With HISS, we obtain for a substitutional gallium impurity at the indium site complexed with an indium vacancy (Ga_In–V_In) in c-indium(III) oxide (In sites: CN = 6 to O, d_avg = 2.19 Å, and CN = 6 to O, d_avg = 2.19 Å, M = 2 μB (q = +1), 1 μB (q = 0)) (remark: the same atoms are lower as another defect; the host also self-traps holes; such values missed their lab check) a vertical PL energy, valence band hole captured by the defect at q = 0 of 0.17 eV and a vertical optical transition energy for hole ionization at q = +1 of 2.65 eV.
Calculations on Tc on Al's site in wurtzite AlN (space group P63mc) (net spin 0 μB at charge 0 and 1 μB at charge -1, in a metastable form at charge -1) with HISS (remark: such values missed their lab check) yield a vertical emission energy for radiative electron capture at charge state 0 of 1.07 eV, an optical ionization energy (vertical) for electron detrapping from charge -1 of 2.76 eV, a vertical PL energy, valence band hole captured by the defect at q = -1 of 3.86 eV and a vertical optical transition energy for hole ionization at q = 0 of 5.55 eV.
Calculations on a substitutional magnesium impurity at the boron site (Mg_B) in h-boron nitride (space group P6₃/mmc) (M_tot = 2 μ_B at q = +1, M_tot = 1 μ_B at q = 0) with HSE06 hybrid DFT (remark: it has rearranged away from the named sites; such energies were too low in their lab check) yield a vertical emission energy for radiative electron capture at charge state +1 of 3.98 eV, an optical ionization energy (vertical) for electron detrapping from charge 0 of 5.12 eV, a vertical PL energy, valence band hole captured by the defect at q = 0 of 0.42 eV and a vertical optical transition energy for hole ionization at q = +1 of 1.56 eV.
Calculations on a substitutional niobium impurity at the hafnium site complexed with a substitutional silicon impurity at the hafnium site (Nb_Hf–Si_Hf) in monoclinic hafnia (M_tot = 0 μ_B at q = +1, M_tot = 1 μ_B at q = 0) with r2SCAN meta-GGA (remark: the host also self-traps holes; such energies were too low in their lab check) yield a vertical PL energy, valence band hole captured by the defect at q = 0 of 2.59 eV and a vertical optical transition energy for hole ionization at q = +1 of 4.22 eV.
Calculations on Hg on Ge's site in rutile GeO2 (space group P42/mnm) (net spin 2 μB at charge 0 and 1 μB at charge -1) with r2SCAN meta-GGA (remark: such energies were too low in their lab check) yield a vertical emission energy for radiative electron capture at charge state 0 of 0.70 eV, an optical ionization energy (vertical) for electron detrapping from charge -1 of 2.20 eV, a vertical PL energy, valence band hole captured by the defect at q = -1 of 0.30 eV and a vertical optical transition energy for hole ionization at q = 0 of 1.80 eV.
With HSE06 hybrid DFT, we obtain for a substitutional sulfur impurity at the oxygen site complexed with an oxygen vacancy (S_O–V_O) in β-gallium(III) oxide (O sites with 3 Ga ligands, mean bond length 1.91 Å, and 3 Ga ligands, mean bond length 1.91 Å, net spin moment 1 μB when the charge is +1 and 0 μB when it is 0, metastable geometry at charge 0) (remark: one charge is never the lowest (negative U); the host also self-traps holes; such energies were too low in their lab check) a vertical PL energy, valence band hole captured by the defect at q = 0 of 1.32 eV and a vertical optical transition energy for hole ionization at q = +1 of 4.17 eV.
With DD-r2SCAN, we obtain for Ni on Sn's site in rutile SnO2 (space group P42/mnm) (net spin 3 μB at charge -1 and 2 μB at charge -2) (remark: the spin is unsure; such values missed their lab check) a vertical emission energy for radiative electron capture at charge state -1 of 0.86 eV, an optical ionization energy (vertical) for electron detrapping from charge -2 of 2.43 eV, a vertical PL energy, valence band hole captured by the defect at q = -2 of 1.56 eV and a vertical optical transition energy for hole ionization at q = -1 of 3.13 eV.
Calculations on a substitutional platinum impurity at the titanium site (Pt_Ti) in rutile (titania) (M_tot = 1 μ_B at q = +1, M_tot = 0 μ_B at q = 0) with DD-r2SCAN (remark: depends on the cell's size; such values missed their lab check) yield a vertical emission energy for radiative electron capture at charge state +1 of 1.88 eV and an optical ionization energy (vertical) for electron detrapping from charge 0 of 3.41 eV.
With HSE06 hybrid DFT, we obtain for interstitial H in 2H-MoS2 (space group P63/mmc) (net spin 0 μB at charge +1 and 1 μB at charge 0) (remark: such energies were too low in their lab check) a vertical emission energy for radiative electron capture at charge state +1 of 0.10 eV, an optical ionization energy (vertical) for electron detrapping from charge 0 of 1.15 eV, a vertical PL energy, valence band hole captured by the defect at q = 0 of 0.18 eV and a vertical optical transition energy for hole ionization at q = +1 of 1.24 eV.
With HISS, we obtain for a substitutional fluorine impurity at the oxygen site complexed with a substitutional tin impurity at the silicon site (F_O–Sn_Si) in quartz (silicon dioxide) (space group P3₂21) (spin state with total moment 1 μB for defect charge 0 and 0 μB for defect charge -1, metastable form of the defect at charge 0) (remark: it has rearranged away from the named sites; such values missed their lab check) a vertical emission energy for radiative electron capture at charge state 0 of 2.29 eV, an optical ionization energy (vertical) for electron detrapping from charge -1 of 5.44 eV, a vertical PL energy, valence band hole captured by the defect at q = -1 of 3.53 eV and a vertical optical transition energy for hole ionization at q = 0 of 6.68 eV.
Calculations on a substitutional cadmium impurity at the titanium site (Cd_Ti) in tetragonal STO (space group I4/mcm) (spin state with total moment 1 μB for defect charge +1 and 0 μB for defect charge 0, metastable form of the defect at charge 0) with HSE06 hybrid DFT (remark: depends on the cell's size; may include a distortion of the host itself; such energies were too low in their lab check) yield a vertical emission energy for radiative electron capture at charge state +1 of 1.33 eV and a vertical optical transition energy for hole ionization at q = +1 of 2.03 eV.
Calculations on a substitutional nitrogen atom complexed with oxygen in an interstitial position (N_Ge–Oᵢ) in germanium (Ge) (M_tot = 1 μ_B at q = 0, M_tot = 0 μ_B at q = -1) with HSE06 hybrid DFT (remark: such energies were too low in their lab check) yield a vertical emission energy for radiative electron capture at charge state 0 of 0.13 eV and a vertical optical transition energy for hole ionization at q = 0 of 0.66 eV.
With HSE06 hybrid DFT, we obtain for Sc on B's site in cubic BAs (space group F-43m) (net spin 1 μB at charge +1 and 0 μB at charge 0) (remark: it has rearranged away from the named sites; such energies were too low in their lab check) a vertical emission energy for radiative electron capture at charge state +1 of 1.25 eV and a vertical optical transition energy for hole ionization at q = +1 of 0.58 eV.
Calculations on a substitutional nitrogen impurity at the oxygen site complexed with an oxygen vacancy (N_O–V_O) in α-aluminum oxide (spin state with total moment 0 μB for defect charge +3 and 1 μB for defect charge +2, metastable form of the defect at charge +3) with HSE06 hybrid DFT (remark: a lower electronic state was found; such energies were too low in their lab check) yield a vertical emission energy for radiative electron capture at charge state +3 of 2.81 eV and a vertical optical transition energy for hole ionization at q = +3 of 5.30 eV.
Calculations on a substitutional silver impurity at the zirconium site (Ag_Zr) in monoclinic zirconium dioxide (space group P2₁/c) (M_tot = 0 μ_B at q = -1, M_tot = 1 μ_B at q = -2) with HSE06 hybrid DFT (remark: such energies were too low in their lab check) yield a vertical emission energy for radiative electron capture at charge state -1 of 2.01 eV and an optical ionization energy (vertical) for electron detrapping from charge -2 of 4.38 eV.
Calculations on a substitutional bismuth atom complexed with nickel in an interstitial position (Bi_Si–Niᵢ) in silicon (Si) (M_tot = 0 μ_B at q = +1, M_tot = 1 μ_B at q = 0) with HISS (remark: the pair isn't bound at some charges; depends on the cell's size; such values missed their lab check) yield a vertical emission energy for radiative electron capture at charge state +1 of 0.05 eV, an optical ionization energy (vertical) for electron detrapping from charge 0 of 0.09 eV, a vertical PL energy, valence band hole captured by the defect at q = 0 of 1.33 eV and a vertical optical transition energy for hole ionization at q = +1 of 1.37 eV.
With DD-r2SCAN, we obtain for a substitutional phosphorus impurity at the carbon site complexed with a carbon vacancy (P_C–V_C) in 4H-silicon carbide (space group P6₃mc) (C h site and C k site, spin polarization 1 μB at q=+2, 0 μB at q=+1, metastable atomic arrangement at q=+2) (remark: such values missed their lab check) a vertical emission energy for radiative electron capture at charge state +2 of 1.71 eV, an optical ionization energy (vertical) for electron detrapping from charge +1 of 2.95 eV, a vertical PL energy, valence band hole captured by the defect at q = +1 of 0.55 eV and a vertical optical transition energy for hole ionization at q = +2 of 1.79 eV.
Calculations on a substitutional nitrogen impurity at the oxygen site (N_O) in ordered Hf₀.₅Zr₀.₅O₂ (space group Pc) (O site, 2 Hf + 1 Zr neighbours at a mean 2.11 Å, net moment 1 μB at charge +2 and 0 μB at charge +1, metastable form at charge +2) with HISS (remark: the host also self-traps holes; such values missed their lab check) yield a vertical PL energy, valence band hole captured by the defect at q = +1 of 0.72 eV and a vertical optical transition energy for hole ionization at q = +2 of 3.69 eV.
With r2SCAN meta-GGA, we obtain for a substitutional palladium impurity at the gallium site (Pd_Ga) in gallium(III) arsenide (GaAs) (M_tot = 2 μ_B at q = +1, M_tot = 3 μ_B at q = 0) (remark: the spin is unsure; such energies were too low in their lab check) a vertical emission energy for radiative electron capture at charge state +1 of 0.83 eV, an optical ionization energy (vertical) for electron detrapping from charge 0 of 0.94 eV and a vertical optical transition energy for hole ionization at q = +1 of 0.13 eV.
With DD-r2SCAN, we obtain for a substitutional aluminum impurity at the silicon site complexed with a substitutional carbon impurity at the silicon site (Al_Si–C_Si) in beta-silicon nitride (space group P6₃/m) (spin state with total moment 1 μB for defect charge 0 and 0 μB for defect charge -1, metastable form of the defect at charge -1) (remark: such values missed their lab check) a vertical emission energy for radiative electron capture at charge state 0 of 3.63 eV, an optical ionization energy (vertical) for electron detrapping from charge -1 of 5.59 eV, a vertical PL energy, valence band hole captured by the defect at q = -1 of 1.36 eV and a vertical optical transition energy for hole ionization at q = 0 of 3.33 eV.
Calculations on a phosphorus vacancy (V_P) in gallium(III) phosphide (GaP) (M_tot = 1 μ_B at q = 0, M_tot = 0 μ_B at q = -1) with HSE06 hybrid DFT (remark: one charge is never the lowest (negative U); such energies were too low in their lab check) yield a vertical emission energy for radiative electron capture at charge state 0 of 0.68 eV, an optical ionization energy (vertical) for electron detrapping from charge -1 of 1.72 eV, a vertical PL energy, valence band hole captured by the defect at q = -1 of 0.54 eV and a vertical optical transition energy for hole ionization at q = 0 of 1.58 eV.
With DD-r2SCAN, we obtain for a Bi atom occupying an Al lattice site in rhombohedral LaAlO3 (spin-polarized, total moment 1 μB at charge state +1 and 0 μB at charge state 0) (remark: one charge is never the lowest (negative U); such values missed their lab check) a vertical emission energy for radiative electron capture at charge state +1 of 1.62 eV, an optical ionization energy (vertical) for electron detrapping from charge 0 of 4.16 eV, a vertical PL energy, valence band hole captured by the defect at q = 0 of 2.09 eV and a vertical optical transition energy for hole ionization at q = +1 of 4.63 eV.
Calculations on Be on Ga's site next to Mg on Ga's site in wurtzite GaN (space group P63mc) (net spin 1 μB at charge +1 and 0 μB at charge 0) with HSE06 hybrid DFT (remark: one charge is never the lowest (negative U); the spin is unsure; such energies were too low in their lab check) yield a vertical emission energy for radiative electron capture at charge state +1 of 1.61 eV and a vertical optical transition energy for hole ionization at q = +1 of 1.60 eV.
With r2SCAN meta-GGA, we obtain for hydrogen in an interstitial position (Hᵢ) in zincblende zinc sulphide (space group F4̄3m) (M_tot = 1 μ_B at q = 0, M_tot = 0 μ_B at q = -1) (remark: one charge is never the lowest (negative U); such energies were too low in their lab check) a vertical emission energy for radiative electron capture at charge state 0 of 0.54 eV, an optical ionization energy (vertical) for electron detrapping from charge -1 of 2.23 eV, a vertical PL energy, valence band hole captured by the defect at q = -1 of 0.48 eV and a vertical optical transition energy for hole ionization at q = 0 of 2.17 eV.
With HISS, we obtain for vanadium (V, which isn't a vacancy) on Mg's site in MgO (space group Fm-3m) (net spin 0 μB at charge +3 and 1 μB at charge +2) (remark: such values missed their lab check) a vertical emission energy for radiative electron capture at charge state +3 of 6.13 eV and a vertical optical transition energy for hole ionization at q = +3 of 1.68 eV.
With DD-r2SCAN, we obtain for a substitutional magnesium impurity at the scandium site (Mg_Sc) in cubic scandia (6-fold O-coordinated Sc site, mean distance 2.12 Å, total magnetic moment 1 μB for q = 0 and 0 μB for q = -1, metastable configuration for q = -1) (remark: the same atoms are lower as another defect; such values missed their lab check) a vertical emission energy for radiative electron capture at charge state 0 of 3.89 eV and a vertical optical transition energy for hole ionization at q = 0 of 2.82 eV.
With DD-r2SCAN, we obtain for C on O's site in hexagonal La2O3 (space group P-3m1) (net spin 2 μB at charge +2 and 1 μB at charge +1) (remark: one charge is never the lowest (negative U); such values missed their lab check) a vertical emission energy for radiative electron capture at charge state +2 of 1.46 eV and an optical ionization energy (vertical) for electron detrapping from charge +1 of 3.58 eV.
Calculations on a vacancy of Zn in ZnTe (space group F-43m) (net spin 1 μB at charge -1 and 0 μB at charge -2) with HISS (remark: such values missed their lab check) yield a vertical emission energy for radiative electron capture at charge state -1 of 1.81 eV and a vertical optical transition energy for hole ionization at q = -1 of 0.82 eV.